Computed values

Q: What does r²SCAN give for Zn at an Ta site in a-Cu$_{50}$Ta$_{50}$ (averaged over the different sites) (remark: not checked against measurements; a learned potential made the glass; only 2 sites gave a value; sites were chosen for an easy hop of the host's atom)?
A: The binding energy to a neighbouring Ta vacancy (positive if they attract) is -0.04 eV and the barrier to hop into a neighbouring Ta vacancy is 0.23 eV.

Task: estimate the RPBE on r²SCAN geometries result for Rh on Ta's site in amorphous Ta39Al14N47 (mean over sites) (remark: not checked against measurements; a learned potential made the glass; only 1 site gave a value; sites were chosen for an easy hop of the host's atom).
Answer: binding energy to a neighbouring Ta vacancy (positive if they attract) -0.39 eV and activation energy of the vacancy hop relative to Ta's own (barrier difference less binding) 0.11 eV